Computed values

| Compound | Symmetry | Case | Method | Remark | Result |
|---|---|---|---|---|---|
| titanium-doped Hf0.75Zr0.25O2 in the polar Pca2_1 phase, Ti on 6.25% of cation sites | - | stress-free, single Hf23Zr7Ti2O64 special quasirandom structure, collective polarization reversal through the nonpolar tetragonal intermediate | r2SCAN+rVV10 | this method missed its lab check; real films switch at far lower fields | intrinsic coercive field from the path's steepest slope (forward) 12.5 MV/cm; intrinsic coercive field from the path's steepest slope (backward) 18.2 MV/cm |
| Si(110) with one F on each top Si atom | - | etch step Br(g) → Br (on the site's own Si), with the surface's Si-Si parted (the first reaction of Br• near the Si-Si chain bond of (*Si)(*SiF)SiF2; once the site has reacted with 1 F2), 1.25 nm^2 surface supercell | RPBE//r2SCAN+rVV10 | not checked against measurements; without the halogen atom's spin-orbit coupling | reaction energy (from the separated reactants to the product) -1.30 eV |
| hydroxylated α-Al2O3(0001), with 15.3 bridging OH per nm² | - | C atom (in a molecule with no bond to the surface; bonded to 3 H and C) of intact adsorbed butanal, coverage 0.73 per nm² | PBEsol ΔSCF on r2SCAN+rVV10 geometries | - | core-level C 1s binding energy (from the vacuum level of the adsorbate-free surface, calibrated to one measured line) 289.77 eV |
| fluorinated m-HfO2(-111) at a coverage of 18.3 F atoms nm⁻² | - | C atom (bonded to 3 H and C; one of 3 alike) of intact adsorbed dicobalt hexacarbonyl tert-butylacetylene, coverage 0.76 × 10¹⁴ cm⁻² | r2SCAN on r2SCAN+rVV10 geometries | the surface is metastable, as it has a lower form; a bond of the surface opens; less sure, as electrons probably drifted into a level that the hole pulls down | Bader charge of C (with the core hole, counting its charge) -1.06 e; adsorbate's gain of Bader electrons with the core hole (which overstates the charge transfer) 0.04 |
| α-quartz SiO2(0001) with 9.7 geminal silanols per nm² | - | reaction O-H* + AlMe3 → O-AlMe2* + CH4 (first ligand exchange), 1.44 nm² cell | ωB97M-V//r2SCAN+rVV10 with a CCSD(T) cluster correction | not checked against measurements | adsorption energy before reaction (negative if bound) -1.00 eV; reaction energy (from the separated reactants to the separated products) -1.99 eV; reaction energy (from the separated reactants to the adsorbed products, before desorption) -2.19 eV; desorption energy of the gaseous product 0.19 eV |
| clean Si(001)-(2×1) with a top layer of As | - | neutral S atom on Si's site, periodic surface cell, 2.36 nm² | HSE06-D3(BJ)//r2SCAN+rVV10 | r2SCAN+rVV10 missed its lab check; its electronic state is in doubt; may include the trapping of the dopant's carrier | segregation energy from the ninth atomic layer to the fourth atomic layer (under a dimer row) (negative if favourable) -0.10 eV; segregation energy from the ninth atomic layer to the sixth atomic layer (negative if favourable) -0.05 eV |
| monoclinic ZrO2 | P21/c, No. 14 | zirconium-site strontium, total magnetic moment 0 μB for q = 0 and 1 μB for q = -1, metastable configuration at q = 0 | hybrid DFT (HSE06) | one charge is never the lowest (negative U); such values missed their lab check | effective phonon energy (charge 0, along the 0/-1 configuration coordinate) 56 meV; relaxation energy (charge -1, from the geometry of charge 0) 4.04 eV; Huang Rhys factor (charge -1, from the geometry of charge 0) 100; effective phonon energy (charge -1, along the 0/-1 configuration coordinate) 37 meV |
| fluorinated wurtzite ZnO(10-10), with 11.9 F per nm² | - | ligand transfer F* + AlF(CH3)2 → CH3* + AlF2(CH3), which hands CH3 to a top Zn atom (originally bonded to 4 F and 1 O), 1.34 nm² cell | HSE06-D3(BJ)//r2SCAN+rVV10 | r2SCAN+rVV10 missed its lab check on barriers; a higher saddle may lie on the way; the surface is metastable, as it has a lower form | activation barrier (from the adsorbed state) 0.64 eV; transition-state energy (relative to the separated reactants) -1.05 eV; reverse barrier (from the adsorbed products) 1.00 eV |
| GeO2 on (001)-oriented Ge | - | Ge atom (bonded to 4 O at 1.74 to 1.76 Å; 5.4 Å into the amorphous GeO2 from the interface) in a stack | hybrid DFT (HSE06) | one small model of the interface | intrinsic-atomic-orbital (IAO) charge of Ge (ground state) 1.66 e |
| β-Ga2O3 | C2/m, No. 12 | gallium-site vacancy complexed with gallium-site hafnium, charge 0, spin 1, on the Ga site with 4 O at a mean 1.84 Å and the Ga site with 4 O at a mean 1.84 Å, about C2h symmetry, nucleus: Ga with 6 O at 1.92 to 2.08 Å, 1.98 Å from the atom with the most spin, mean of 4 alike | hybrid DFT (HSE06) | the isotropic part lacks core polarization | principal ⁶⁹Ga hyperfine value (smallest in size) -41.3 MHz; principal ⁶⁹Ga hyperfine value (middle in size) -41.5 MHz; principal ⁶⁹Ga hyperfine value (largest in size) -42.2 MHz |
| HCl-exposed β-Si3N4(0001) with 6.0 OH/nm² and 6.0 NH/nm², after 2.7 HCl/nm² had adsorbed | - | 1.50 nm^2 surface supercell | r2SCAN+rVV10 | a rebuilt layer, which a real surface needn't reach; from a provisional projection; the starting surface has a lower form | mean H-N ICOHP (added H bonded to 1 N) -8.62 eV; mean H-N bond order ICOBI (added H bonded to 1 N) 0.80 |
| reaction Zr(CH3O)(MeCp)(CH3)* → Zr(CH3O)(MeCp)* + CH3* on Al-terminated D023-ZrAl3(110) | - | - | optB88-vdW//rev-vdW-DF2 | this method puts whole depositions too far uphill | reaction energy (each species adsorbed separately) -0.29 eV |
| O-vacancy defect near the interface of an amorphous SiO2 film on amorphous InGaZnO4 (model #2) | - | d_int = 0.4 Å (in a-SiO2, from interface #1) | TASK | one site in one model; one charge is only metastable; includes a wider rearrangement of the stack; the same calculation in HSE06 missed its lab check | transition level above valence band of amorphous InGaZnO4 (0/-1) 3.72 eV; transition level above valence band of amorphous InGaZnO4 (0/-2) 3.22 eV |
| acetic acid adsorbed on bare tetragonal SrTiO3(001), SrO-ended | - | coverage 0.83 per nm², reacted: split into C2H3O2 (on Sr) and H (on O), 1 O-H bond opened | ωB97M-V//r2SCAN+rVV10 | the real surface's reconstruction is left out; other products may be lower | reactive adsorption energy from the gas (negative if exothermic) -2.67 eV |
| bond cleavage in CH3CH(CH3)OH* to yield CH3CH(CH2)OH* and H* on Mo(110) with an acetylacetonate adlayer of 2.3 ligands nm⁻² | - | 1.75 nm² cell, acac: acetylacetonate | RPBE//rev-vdW-DF2 | the layer has a lower arrangement that the search missed; the clean surface's cell may differ in width | energy of the transition state less that on the clean surface, both relative to the gas 0.95 eV |
| shorted metal/Zn0.67Mg0.33O/metal structure ((0001)-oriented wurtzite film, Zr(0001) electrodes) | - | 8 cation layers, zigzag-chain ordered alloy, hcp Zr lattice-matched to the film, monodomain, layer 1 at the interface at the tail of P | r2SCAN+rVV10 | not checked against measurements; an interface reacted | out-of-plane polar cation-anion offset in cation plane 7 0.69 Å; out-of-plane polar cation-anion offset in cation plane 8 -3.04 Å |